Simulation summary

C20H8F2Mn2O8S2 (space group P-1) / rVV10 (remark: without LO-TO splitting) / highest zone-center phonon: 3155 cm-1
La<sub>4</sub>SbScSe<sub>2</sub> (space group P2/m, No. 10) / r²SCAN (remark: without LO-TO splitting) / highest zone-center phonon: 183 cm-1
C<sub>2</sub>H<sub>7</sub>N<sub>3</sub>O<sub>2</sub> (space group P-1, No. 2), at 4 GPa / rVV10 (remark: without LO-TO splitting) / highest zone-center phonon: 3189 cm-1
AgCuSn<sub>6</sub> (space group R-3, No. 148) / SevenNet-l3i5 (machine-learned potential) (remark: without LO-TO splitting) / highest zone-center phonon: 153 cm-1
Cs<sub>2</sub>F<sub>6</sub>LiN (space group Fm-3m, No. 225), at 3 GPa / r²SCAN (remark: without LO-TO splitting) / highest zone-center phonon: 459 cm-1
Fe<sub>2</sub>Si<sub>2</sub>U (space group I4/mmm, No. 139), (001) biaxial strain, ε<sub>∥</sub> = +2.25%, ε<sub>⊥</sub> = 0 / SevenNet-l3i5 (machine-learned potential) (remark: without LO-TO splitting) / highest zone-center phonon: 402 cm-1
AuCuLaSn<sub>2</sub> (space group I-4m2, No. 119) / HSE06 (remark: without LO-TO splitting) / highest zone-center phonon: 193 cm-1
NbS<sub>2</sub> (niobium disulfide), two-dimensional (2D) nanosheet, -1% in-plane uniaxial strain perpendicular to the shortest lattice vector / r²SCAN (remark: without LO-TO splitting) / highest zone-center phonon: 406 cm-1
AgBa<sub>2</sub>Pt<sub>3</sub>Sn<sub>4</sub> (space group P-4m2, No. 115) / PET-OMat-S (machine-learned potential) (remark: without LO-TO splitting) / highest zone-center phonon: 158 cm-1
NbRuCoAl (space group Pmmm) / PET-OMat-S (machine-learned potential) (remark: without LO-TO splitting) / highest zone-center phonon: 348 cm-1
Sc2RuFeO6 (space group P4/mmm) / MACE-MPA-0 (machine-learned potential) (remark: without LO-TO splitting) / highest zone-center phonon: 789 cm-1
AgAu<sub>2</sub>InSn<sub>2</sub> (space group P-4m2, No. 115) / SevenNet-0 (machine-learned potential) (remark: without LO-TO splitting) / highest zone-center phonon: 125 cm-1
Ca<sub>2</sub>CrIO<sub>3</sub> (space group P4/nmm, No. 129) / r²SCAN+rVV10 (remark: without LO-TO splitting) / highest zone-center phonon: 729 cm-1
BaCeMn<sub>2</sub>O<sub>6</sub> (space group P4/mmm, No. 123) / MACE-MPA-0 (machine-learned potential) (remark: without LO-TO splitting) / highest zone-center phonon: 462 cm-1
Mo2Ni3Au3 (space group Pmmn) / EAM (force field) (remark: doubtful: it relaxed to a cell whose proportions differ from the given one's by over 8%; without LO-TO splitting) / highest zone-center phonon: 245 cm-1
ordered MgSn<sub>0.5</sub>Ge<sub>0.5</sub>P<sub>2</sub> (space group I-4, No. 82) / PBEsol (remark: without LO-TO splitting) / highest zone-center phonon: 375 cm-1
Ca3NbAu4 (space group P4/mmm) / PBEsol (remark: without LO-TO splitting) / highest zone-center phonon: 203 cm-1
Ti2CrZn (space group P4/mmm) / HSE06 (remark: without LO-TO splitting) / highest zone-center phonon: 331 cm-1
FeGeRhTi (space group F-43m, No. 216) / PBEsol (remark: without LO-TO splitting) / highest zone-center phonon: 238 cm-1
C6H10O3 (space group P32) / rVV10 (remark: without LO-TO splitting) / highest zone-center phonon: 3309 cm-1
Na<sub>3</sub>O<sub>4</sub>Re (space group Imm2, No. 44) / MACE-MPA-0+D3(BJ) (machine-learned potential) (remark: without LO-TO splitting) / highest zone-center phonon: 891 cm-1
Ru<sub>6</sub>Ti<sub>5</sub>W (space group Cmmm, No. 65) / PBEsol (remark: without LO-TO splitting) / highest zone-center phonon: 327 cm-1
Cl<sub>2</sub>Cs<sub>2</sub>F<sub>4</sub>Hf (space group C2/m, No. 12) / r²SCAN (remark: without LO-TO splitting) / highest zone-center phonon: 572 cm-1
Nb<sub>6</sub>V (space group R-3, No. 148) / PET-OMAD-S (machine-learned potential) (remark: without LO-TO splitting) / highest zone-center phonon: 195 cm-1
AuCuO<sub>4</sub>Sr<sub>2</sub> (space group C2/m, No. 12) / SevenNet-l3i5 (machine-learned potential) (remark: without LO-TO splitting) / highest zone-center phonon: 559 cm-1
PbPd<sub>5</sub>Sb (space group P4/mmm, No. 123) / PET-OMAD-S (machine-learned potential) (remark: without LO-TO splitting) / highest zone-center phonon: 209 cm-1
Cs<sub>2</sub>F<sub>4</sub>HfI<sub>2</sub> (space group I4/mmm, No. 139) / LDA (remark: without LO-TO splitting) / highest zone-center phonon: 620 cm-1
AsB<sub>3</sub>N<sub>2</sub> (space group R32, No. 155) / rVV10 (remark: without LO-TO splitting) / highest zone-center phonon: 1220 cm-1
NaScTe<sub>2</sub> (space group R-3m, No. 166) / MACE-MPA-0 (machine-learned potential) (remark: without LO-TO splitting) / highest zone-center phonon: 216 cm-1
AgBiSr<sub>2</sub> (space group P4/mmm, No. 123), P4/mmm (form 1) before relaxation / PBEsol (remark: without LO-TO splitting) / highest zone-center phonon: 116 cm-1
NbNi<sub>7</sub> (space group P-6m2, No. 187) / PBEsol (remark: without LO-TO splitting) / highest zone-center phonon: 290 cm-1
MgSc2SnN4 (space group Pmm2) / PBEsol (remark: without LO-TO splitting) / highest zone-center phonon: 657 cm-1